Calculated properties

## gas-phase dissociative ionization e⁻ + SnH2(OMe2) → SnH(OMe2) + H⁺ + 2 e⁻
ωB97M-V//ωB97X-D3(BJ) results
remark: not checked against measurements
thermochemical onset at 0 K: 16.22 eV